Simulation summary

compound	case	theory	remark	thermochemical threshold energy at 0 K [eV]
gas-phase ion-pair formation e⁻ + Rh(EtCp)(cod) → Rh(EtCp)⁻ + cod⁺ + e⁻	cod: 1,5-cyclooctadiene	r2SCAN-D4//ωB97X-D3(BJ)	not checked against measurements; the double hybrid and the other functionals disagree	11.43
gas-phase dissociative ionization e⁻ + GeH3(OiPr) → GeH3 + OiPr⁺ (rearranged) + 2 e⁻	-	B2GP-PLYP-D3(BJ)//ωB97X-D3(BJ)	not checked against measurements	9.42